| Formula | Symmetry | System | Method | Remark | Result |
|---|---|---|---|---|---|
| ZrTaIr6 | P4/mmm | neutral Ir monovacancy (V_Ir) (site 1 of 2), 32-atom supercell | r²SCAN | - | mean outward relaxation of the nearest neighbours around the defect -0.018 Å; maximum host-atom displacement 0.081 Å |
| ordered Ba0.25Ca0.75Se | P4/mmm | neutral Ca monovacancy (V_Ca) (site 2 of 2), 32-atom supercell | r²SCAN | - | mean outward relaxation of the nearest neighbours around the defect 0.181 Å; maximum host-atom displacement 0.460 Å |
| Y2Ir3GaSi4 | P-4m2 | neutral Si vacancy (site 3 of 3), 30-atom cell | r²SCAN | doubtful: a label or description may not fit the structure that was computed | mean outward relaxation of the nearest neighbours around the defect -0.360 Å |
| AgPS4 | P-1 | neutral S monovacancy (V_S) (site 2 of 4), 36-atom supercell | r²SCAN+D3(BJ) | - | mean outward relaxation of the nearest neighbours around the defect -0.301 Å; maximum host-atom displacement 2.713 Å |
| ordered Zr0.75Ti0.25Se0.25Te1.75 | P3m1 | neutral antisite Ti on the Te sublattice (Ti_Te) (site 2 of 7), 36-atom supercell | r²SCAN+D3(BJ) | - | mean outward relaxation of the nearest neighbours around the defect -0.080 Å; maximum host-atom displacement 0.163 Å |
| Ta2W5MoN8 | P1 | neutral N vacancy (site 3 of 8), 32-atom cell | r²SCAN | - | mean outward relaxation of the nearest neighbours around the defect -0.037 Å; maximum host-atom displacement 0.086 Å |
| NbSeBr3 | P2/c | neutral Nb vacancy, 40-atom cell | r²SCAN+D3(BJ) | - | mean outward relaxation of the nearest neighbours around the defect -0.046 Å; maximum host-atom displacement 0.802 Å |
| Sc2InN | Cmcm | neutral Sc monovacancy (V_Sc) (4-fold site), 32-atom supercell | r²SCAN | - | mean outward relaxation of the nearest neighbours around the defect 0.133 Å; maximum host-atom displacement 0.170 Å |
| Tl2MnCl2Br4 | I4/mmm | neutral Cl-on-Mn antisite, 36-atom cell | r²SCAN | - | mean outward relaxation of the nearest neighbours around the defect 0.197 Å; maximum host-atom displacement 0.284 Å |
| ordered BaIn3.5Al0.5 | P-4m2 | neutral In monovacancy (V_In) (site 3 of 5), 30-atom supercell | r²SCAN | - | mean outward relaxation of the nearest neighbours around the defect -0.247 Å; maximum host-atom displacement 0.248 Å |
| Hf2Zr2N3 | R3m | neutral Hf monovacancy (V_Hf) (3-fold site), 28-atom supercell | r²SCAN | - | mean outward relaxation of the nearest neighbours around the defect 0.073 Å; maximum host-atom displacement 0.116 Å |
| Pb4CdS5 | Immm | neutral Pb monovacancy (V_Pb) (site 2 of 2), 30-atom supercell | r²SCAN | - | mean outward relaxation of the nearest neighbours around the defect 0.091 Å; maximum host-atom displacement 0.148 Å |
| Cs2MgCrH6 | P-3m1 | neutral Cs monovacancy (V_Cs), 30-atom supercell | r²SCAN | - | mean outward relaxation of the nearest neighbours around the defect 0.049 Å; maximum host-atom displacement 0.140 Å |
| HfGe3Si2N8 | C2/m | neutral antisite Hf on the Ge sublattice (Hf_Ge) (6-fold site), 28-atom supercell | r²SCAN | - | mean outward relaxation of the nearest neighbours around the defect 0.103 Å; maximum host-atom displacement 0.120 Å |
| Cd6HgSe7 | R3m | neutral Se monovacancy (V_Se) (site 1 of 7), 42-atom supercell | r²SCAN | - | mean outward relaxation of the nearest neighbours around the defect -0.325 Å; maximum host-atom displacement 0.698 Å |
| CrMnRuSb | F-43m | neutral Mn-on-Sb antisite, 32-atom cell | r²SCAN | - | mean outward relaxation of the nearest neighbours around the defect -0.004 Å; maximum host-atom displacement 0.058 Å |
| TiPt4S4Se6 | P3m1 | neutral antisite Pt on the Se sublattice (Pt_Se) (site 3 of 6), 45-atom supercell | r²SCAN+D3(BJ) | - | mean outward relaxation of the nearest neighbours around the defect -0.149 Å; maximum host-atom displacement 0.346 Å |
| Cs2AgF5 | P4/mmm | neutral F vacancy (5-fold site), 32-atom cell | r²SCAN | - | mean outward relaxation of the nearest neighbours around the defect -0.058 Å; maximum host-atom displacement 0.344 Å |
| Ca5Pd2Ge | Fmmm | neutral Ca monovacancy (V_Ca) (site 1 of 3), 32-atom supercell | r²SCAN | - | mean outward relaxation of the nearest neighbours around the defect 0.143 Å; maximum host-atom displacement 0.212 Å |
| HfTi4NbN6 | Pm | neutral N vacancy (next to 1 Hf and 5 Ti), 24-atom cell | r²SCAN | - | mean outward relaxation of the nearest neighbours around the defect 0.056 Å; maximum host-atom displacement 0.108 Å |
| LaPt4Ge12 | Im-3 | neutral Ge-on-Pt antisite, 34-atom cell | r²SCAN | - | mean outward relaxation of the nearest neighbours around the defect 0.119 Å; maximum host-atom displacement 0.123 Å |
| Ca9Bi3N2 | P-3m1 | neutral Ca vacancy (13-fold site), 28-atom cell | r²SCAN | - | mean outward relaxation of the nearest neighbours around the defect 0.167 Å; maximum host-atom displacement 0.298 Å |
| Pb3CdSn3Te7 | P1 | neutral Sn monovacancy (V_Sn) (site 2 of 3), 28-atom supercell | r²SCAN | - | mean outward relaxation of the nearest neighbours around the defect 0.014 Å; maximum host-atom displacement 0.228 Å |
| ScPd5S | P4/mmm | neutral S monovacancy (V_S), 28-atom supercell | r²SCAN | - | mean outward relaxation of the nearest neighbours around the defect -0.029 Å; maximum host-atom displacement 0.054 Å |